DFT results

Hf₂Zn₃Al (space group #69)
functional: r²SCAN
computed band gap: 0.00 eV

AgFeV2O7 (space group P-1)
functional: HSE06
computed band gap: 2.71 eV

Cu₃SbS₄ (space group #215)
functional: HSE06
computed band gap: 0.00 eV
measured: Cu3SbS4 (famatinite, I-42m): band gap 0.74 eV (298 K)

Na₂CuRhF₈ (space group #2)
functional: HSE06
computed band gap: 2.49 eV

LaSbTe (space group #139)
functional: HSE06
computed band gap: 0.00 eV

Ba₃InGe (space group #12)
functional: r²SCAN
computed band gap: 0.05 eV

C₁₇H₁₂MnNO₄ (space group #2)
functional: HSE06
computed band gap: 3.34 eV

La₄GeP₂Se (space group #10)
functional: HSE06
computed band gap: 0.00 eV

Lu2CrH6 (space group Fm-3m)
functional: HSE06
computed band gap: 1.60 eV

BiGeTe₃ (space group #12)
functional: HSE06
computed band gap: 0.16 eV

MgZn₂Te₃ (space group #9)
functional: HSE06
computed band gap: 2.59 eV

NaCd₄SbP₂ (space group #166)
functional: HSE06
computed band gap: 0.26 eV

Be₂SnSiAs₄ (space group #82)
functional: HSE06
computed band gap: 1.31 eV

C12H16N2O4Se (space group C2)
functional: HSE06
computed band gap: 5.16 eV

Y₄CON₂ (space group #139)
functional: r²SCAN
computed band gap: 0.00 eV

Rb₃TeSe (space group #174)
functional: HSE06
computed band gap: 1.92 eV

BaAgCd₂F₈ (space group #2)
functional: HSE06
computed band gap: 3.03 eV

HfCd₂In (space group #123)
functional: r²SCAN
computed band gap: 0.00 eV

Li3Sc3SiS8 (space group R-3m)
functional: HSE06
computed band gap: 1.61 eV

MgHg₂Cd₂Te₅ (space group #119)
functional: HSE06
computed band gap: 1.05 eV

Ca₄AsNTe (space group #63)
functional: HSE06
computed band gap: 1.49 eV

Sr2WMoO6 (space group P21/c)
functional: HSE06
computed band gap: 1.13 eV

TlZrPS₅ (space group #2)
functional: HSE06
computed band gap: 2.42 eV

C₆H₆BIO₂ (space group #2)
functional: HSE06
computed band gap: 4.27 eV